Computed values

Formula; System; Functional; Remark; Total electron-impact ionization cross section at 8 eV [Å²]; Total electron-impact ionization cross section at 10 eV [Å²]; Total electron-impact ionization cross section at 12 eV [Å²]; Total electron-impact ionization cross section at 15 eV [Å²]; Total electron-impact ionization cross section at 20 eV [Å²]; Total electron-impact ionization cross section at 30 eV [Å²]
gaseous Si(OH)(OEt)2; name: diethoxo(hydroxo)silicon; binary-encounter-Bethe (BEB) theory on G0W0 levels//ωB97X-D3(BJ); not checked against measurements; 0.00626; 0.225; 0.613; 2.27; 6.42; 12.9